Simulation summary

formula  theory  result
film of TiN(100) on TiPtGe(100)  r²SCAN+rVV10  shortest distance across 2.04 Å; interface dipole -1.67 eV
film of TiAl3(101) on SrGa4O7(100)  r²SCAN+rVV10  shortest distance across 1.78 Å; interface dipole -0.454 eV
film of ScPt3(100) on cubic CdS(100), fit 2  r²SCAN+rVV10  shortest distance across 2.47 Å; interface dipole -1.84 eV
film of MnIr(110) on trigonal La2O3(01-11)  r²SCAN+rVV10  shortest distance across 1.89 Å; interface dipole 1.78 eV
film of ZrN(100) on Cu3PSe4(110)  r²SCAN+rVV10  shortest distance across 2.63 Å; interface dipole -2.20 eV
film of Y2BiO2(101) on Ca2Ge(001), fit 2  r²SCAN+rVV10  shortest distance across 2.29 Å; interface dipole 0.719 eV
film of Pt(111) on AsS2(100)  r²SCAN+rVV10  shortest distance across 2.25 Å; interface dipole 0.857 eV
Im-3m Fe(110) on R-3c TeO3(12-32)  r²SCAN+rVV10  shortest distance across 1.85 Å; interface dipole -2.09 eV
film of ZnGa2O4(100) on GaAs(100), fit 2  r²SCAN+rVV10  shortest distance across 1.89 Å
film of TmTl(110) on La2O2Te(103)  r²SCAN+rVV10  shortest distance across 2.12 Å; interface dipole 1.21 eV
film of TiRu(100) on 4H SiC(10-10)  r²SCAN+rVV10  shortest distance across 2.04 Å; interface dipole -0.677 eV
film of Au(110) on LaSb5O12(10-14)  r²SCAN+rVV10  shortest distance across 2.15 Å; interface dipole -0.466 eV
film of NbPd3(112) on Si2N2O(100)  r²SCAN+rVV10  shortest distance across 1.92 Å
film of Mo5Si3(101) on SbI3(10-11)  r²SCAN+rVV10  shortest distance across 2.73 Å; interface dipole -0.291 eV
film of Ag(110) on Ba2ZnAs2(110), fit 2  r²SCAN+rVV10  shortest distance across 2.53 Å; interface dipole 2.29 eV
film of LaPd3(100) on PbSe(100)  r²SCAN+rVV10  shortest distance across 2.72 Å; interface dipole 0.557 eV
film of CaAg(010) on SrCO3(001)  r²SCAN+rVV10  shortest distance across 2.32 Å; interface dipole 2.66 eV
P-6m2 MoP(10-11) on F-43m LuNiSb(110)  r²SCAN+rVV10  shortest distance across 2.21 Å; interface dipole 0.528 eV
Pm-3m PrCd(100) on I4mm Pb2ZrTiO6(100) [perovskite (110)]  r²SCAN+rVV10  shortest distance across 2.31 Å; interface dipole -1.03 eV
film of Al(111) on YB12(111), fit 4  r²SCAN+rVV10  shortest distance across 2.17 Å
film of Rh(111) on AlO2H(100)  r²SCAN+rVV10  shortest distance across 2.35 Å; interface dipole 1.49 eV
Pnnm CuSe2(010) on Ibam Ba2ZnAs2(110)  r²SCAN+rVV10  shortest distance across 2.39 Å; interface dipole 2.71 eV
Fm-3m Au(100) on P-3m1 SrZn2P2(0001)  r²SCAN+rVV10  shortest distance across 2.53 Å; interface dipole 0.844 eV
film of Pt2Si(100) on hexagonal CuAlO2(10-10)  r²SCAN+rVV10  shortest distance across 1.80 Å; interface dipole 0.800 eV
film of NbRu(101) on BaO(100)  r²SCAN+rVV10  shortest distance across 1.94 Å; interface dipole 3.61 eV
Pbcn BiVO4(010) on Fd-3m Ca2Ta2O7(100)  r²SCAN+rVV10  shortest distance across 2.06 Å; interface dipole 1.15 eV
film of Au(110) on Pr2O2Te(103)  r²SCAN+rVV10  shortest distance across 2.40 Å; interface dipole 1.72 eV
film of Ti8C5(0001) on Bi2Se3(0001)  r²SCAN+rVV10  shortest distance across 2.49 Å; interface dipole -0.206 eV
film of Ti2AlC(0001) on CaCd2P2(10-11)  r²SCAN+rVV10  shortest distance across 2.39 Å; interface dipole 1.38 eV
film of TaO2(110) on Mg2PN3(100)  r²SCAN+rVV10  shortest distance across 1.94 Å; interface dipole 0.924 eV
film of Hf(10-10) on Ba2TiO4(010)  r²SCAN+rVV10  shortest distance across 2.00 Å; interface dipole 3.40 eV
film of Au(111) on NiBr2(0001), fit 2  r²SCAN+rVV10  shortest distance across 3.13 Å; interface dipole 0.173 eV